* cubic gallium(III) arsenide, Si_{As}-In_{Ga} complex: HSE06 E_bind (energy released on pairing) for In_{Ga}^0 + Si_{As}^-1 -> (In_{Ga}-Si_{As})^-1 -0.08 eV
* SrAs [P-62m], (10-11) surface, ending in Sr over As and, on the other side, ending in As over Sr: r²SCAN+rVV10 average surface energy 0.89 J/m^2, half the trace of the mean surface stress tensor (tensile positive) 0.4 N/m
* LaCrGe3 [P6_3/mmc, no. 194], (0001) facet, half a plane of Cr termination above LaGe3 and Cr: r2SCAN surface energy γ 1.01 J/m^2
* CaPtSi [P21/c], (010) surface, ending in Pt over CaSi: r2SCAN electron work function 3.49 eV
* Ta2AuAl [I4/mmm, no. 139], (1 0 1) facet, Ta termination above Al: r2SCAN electron work function 3.07 eV
* orthorhombic perovskite strontium zirconium oxide [Pnma, no. 62], F_{O} center, 4c position, (x, y, z) = (0.48, 0.25, 0.57), growth chemical potentials minimizing the defect's E_form: r²SCAN with HSE06 band edges (remark: further charges may be stable) defect formation energy ΔHD,q (q = +1, EF = EV) -3.90 eV
* goethite (iron(III) oxide-hydroxide), (0 0 1) facet, H termination above half a plane of O, half a plane of O and Fe: r²SCAN+U sphere-integrated magnetisation of the outermost iron atoms 3.71 Bohr magnetons
* ZrAu2 [I4/mmm, no. 139], (0 0 1) facet, Au termination above Zr: r2SCAN electron work function 5.14 eV
* Cu6Zn3Sn3Se4S8 [Cm], (20-1) surface, ending in Cu2SeS (out of Cu6Se4S2) over Zn3Sn3S6, from the bulk band edges: r2SCAN VBM depth below vacuum 5.29 eV
* BiCu2O4 [I4_1/a, no. 88], (2 1 1) facet, O termination above Cu, from the bulk band edges: r2SCAN E_vac − E_CBM 5.45 eV
* ZnAlAsSe [R3m, no. 160], self-trapped electron: r2SCAN (remark: no self-trapped carrier was found) polaron binding energy 0.00 eV
* K2NiF4-type Ba2ZrO4, Tm_{Ba} center: r²SCAN with HSE06 band edges (remark: further charges may be stable; 4f levels left out) (+1/0) charge transition level above the VBM 4.60 eV, (+1/0) charge transition level below the CBM 0.01 eV
* Ba2CuO3 [Immm, no. 71], V_{Cu}^0 center, in the copper-rich limit: r2SCAN unrelaxed E_form 3.59 eV, change in total magnetization 1 Bohr magnetons
* barium ditelluride [I4/mcm, no. 140], I_{Te} center, under the most favorable growth conditions for the defect: r²SCAN+rVV10 with HSE06 band edges defect formation energy E^f for a mid-gap Fermi level 1.23 eV
* V6C2N [P-31m], (10-10) surface, ending in half a plane of V2N over V2C: r2SCAN scalar surface stress ½ Tr f (positive if tensile) 0.5 N/m
* barium hexafluoroiridate(IV) [R-3, no. 148], V_{Ba}^0 center, in the barium-rich limit: r2SCAN unrelaxed E_form 11.25 eV, change in total magnetization 2 Bohr magnetons
* Cs3(HSeO4)(SeO4) [P2_1/m, no. 11], (1 0 1) facet, 2 O (out of SeO2) termination above Cs, Se (out of SeO2) and O: r2SCAN out-of-plane displacement of outer oxygen atoms (positive away from the slab centre) -0.06 Å
* BaLaCuTe3 [Pnma, no. 62], (1 0 1) facet, Cu termination above Te and Te, from the bulk band edges: r²SCAN+rVV10 VBM depth below vacuum 5.26 eV
* MgHg2S3 [Imm2, no. 44], (0 1 0) facet, HgS termination above MgS, from the bulk band edges: r²SCAN+rVV10 VBM depth below vacuum 6.34 eV
* ZrSiO4 [I41/amd], F on O's site next to a vacancy of O: PBE0 E_bind (energy released on pairing) for F_{O}^+1 + V_{O}^+2 -> (F_{O}-V_{O})^+3 0.33 eV, E_bind (energy released on pairing) for F_{O}^+1 + V_{O}^0 -> (F_{O}-V_{O})^+1 0.44 eV
* cadmium silicon diphosphide [I-42d, no. 122], V_{P} center: HSE06 (remark: further charges may be stable) full width at half maximum of the emission band at 300 K for hole capture at charge -1 0.26 eV
* Y4Ag2GaAl [R-3m], (10-11) surface, ending in Y over Ag, Y and Ga: r2SCAN electron work function 2.99 eV
* MnPtSe4 [C2/m]: r²SCAN+rVV10 energy per unit area required to peel a layer from the bulk 20.5 meV/Å^2, energy per atom required to isolate a layer from the bulk 78 meV per atom, monolayer ionization potential 5.59 eV
* ordered Zr0.5Ti0.5N [R-3m, no. 166], (0001) facet, half a plane of Zr termination above N: r2SCAN electron work function 3.90 eV